Simulation summary

Al$_2$RuMo$_5$ (P$\bar{4}$m2), Ge substituting for Al (Ge$_{\mathrm{Al}}$), 1 out of 8
functional: HSE06 hybrid DFT
density of states within about 0.4 eV of the Fermi level: 0.436 states/eV per atom

Hf$_2$S (P6$_3$/mmc), Mn substituting for Hf (Mn$_{\mathrm{Hf}}$), 1 out of 16
functional: AM05
density of states within about 0.4 eV of the Fermi level: 0.442 states/eV per atom
spin polarisation near the Fermi level: 6.11 %
net spin moment of the cell: 4.284 μB
largest spin moment on one atom: 3.677 μB

InPt$_2$Mg (I4/mmm), neutral Pt antisite on the Mg site (Pt$_{\mathrm{Mg}}$), 32-atom host supercell
functional: optB88-vdW
density of states within about 0.4 eV of the Fermi level: 0.295 states/eV per atom

WV$_2$ (Fd$\bar{3}$m), Cr substituting for vanadium (Cr$_{\mathrm{V}}$), 1 out of 16
functional: r2SCAN+rVV10
density of states within about 0.4 eV of the Fermi level: 0.684 states/eV per atom

SnAuZr$_6$ (Pm$\bar{3}$), neutral Sn antisite on the Au site (Sn$_{\mathrm{Au}}$), 32-atom host supercell
functional: TASK
density of states within about 0.4 eV of the Fermi level: 0.771 states/eV per atom

GaIrFe$_6$ (R$\bar{3}$m), neutral Fe vacancy defect (Vac$_{\mathrm{Fe}}$) (next to 4 Fe, 3 Ga and 1 Ir), 32-atom host supercell
functional: DFT (PBEsol)
density of states within about 0.4 eV of the Fermi level: 0.859 states/eV per atom
spin polarisation near the Fermi level: -11.74 %
net spin moment of the cell: 56.76 μB
largest spin moment on one atom: 2.545 μB

Sn$_4$CuTi (P4/mcc), W substituting for Ti (W$_{\mathrm{Ti}}$), 1 out of 4
functional: SOGGA
density of states within about 0.4 eV of the Fermi level: 0.583 states/eV per atom

CrPd14Ga (P4/mmm), neutral Pd vacancy (site 2 of 5), 32-atom cell
functional: DFT (PBEsol)
density of states within about 0.4 eV of the Fermi level: 1.271 states/eV per atom
spin polarisation near the Fermi level: 16.49 %
largest spin moment on one atom: 2.865 μB